formula  symmetry  case  functional  remark  result
Ru5Pt  P-62m  neutral Ru vacancy (V(Ru)) (next to 3 Pt and 9 Ru), 36-atom host supercell  DFT-HSE06  -  density of electronic states g(E) within roughly 0.4 eV on either side of the Fermi level 0.714 states/eV per atom
Pd8AuSn6  R-3  neutral Pd vacancy (V(Pd)) (8-fold site), 30-atom host supercell  DFT-r2SCAN  -  density of electronic states g(E) within roughly 0.4 eV on either side of the Fermi level 0.385 states/eV per atom
Mg2In5Bi  Pbam  neutral Mg vacancy (V(Mg)), 32-atom host supercell  SG4  -  density of electronic states g(E) within roughly 0.4 eV on either side of the Fermi level 0.454 states/eV per atom
Ti3GaC  Cmmm  neutral Ga vacancy, 30-atom cell  DFT-PBEsol  -  density of electronic states g(E) within roughly 0.4 eV on either side of the Fermi level 0.755 states/eV per atom
CaPt2ZnSi  P4/nmm  neutral Pt-on-Si antisite, 30-atom cell  DFT-PBEsol  -  density of electronic states g(E) within roughly 0.4 eV on either side of the Fermi level 0.425 states/eV per atom
CaRhCu4  F-43m  neutral Ca vacancy (V(Ca)), 24-atom host supercell  DFT-HSE06  -  density of electronic states g(E) within roughly 0.4 eV on either side of the Fermi level 0.292 states/eV per atom
Zr3Ta2Ge3  P63/mcm  Nb substituting for Zr, 1 in 12  DFT-HSE06  -  density of electronic states g(E) within roughly 0.4 eV on either side of the Fermi level 0.439 states/eV per atom
Mg3ZnAl3Ge2  P31m  -  DFT (LDA)  -  density of electronic states g(E) within roughly 0.4 eV on either side of the Fermi level 0.300 states/eV per atom
UOs3B2  P6/mmm  -  DFT-r2SCAN  -  density of electronic states g(E) within roughly 0.4 eV on either side of the Fermi level 0.605 states/eV per atom; degree of spin polarisation around E_F 26.06 %; maximum local spin moment 1.438 Bohr magnetons
ordered MoS0.5Te1.5  Pm  -  DFT (LDA)  -  density of electronic states g(E) within roughly 0.4 eV on either side of the Fermi level 0.369 states/eV per atom
Ta2MoGe2Si4  C2  neutral Si vacancy (next to 2 Ge, 3 Mo, 3 Si and 2 Ta), 27-atom cell  r2SCAN-L  -  density of electronic states g(E) within roughly 0.4 eV on either side of the Fermi level 0.336 states/eV per atom
La2IrPd  Fm-3m  Ir-site Ni (Ni(Ir)), 1 of 8 replaced  v2-sregTM  -  density of electronic states g(E) within roughly 0.4 eV on either side of the Fermi level 0.646 states/eV per atom
Sc2WRh9  P4/mmm  Sc-site Ta (Ta(Sc)), 1 of 8 replaced  BEEF-vdW  -  density of electronic states g(E) within roughly 0.4 eV on either side of the Fermi level 0.863 states/eV per atom
barium chromate(V)  R-3m  Ba-site Sr (Sr(Ba)) (6-fold site), 1 of 6 replaced  DFT-r2SCAN  doubtful: the cells may differ in a second way, such as a distortion that only some of them made, so their differences needn't come from the stated change  density of electronic states g(E) within roughly 0.4 eV on either side of the Fermi level 0.258 states/eV per atom
Sc4GaC2Sb  P-6m2  neutral Sb vacancy (V(Sb)), 32-atom host supercell  DFT-PBEsol  -  density of electronic states g(E) within roughly 0.4 eV on either side of the Fermi level 0.468 states/eV per atom
MgRh4Zn2In  P4/mmm  Mg-site Cd (Cd(Mg)), 1 of 4 replaced  DFT-HSE06  -  density of electronic states g(E) within roughly 0.4 eV on either side of the Fermi level 0.330 states/eV per atom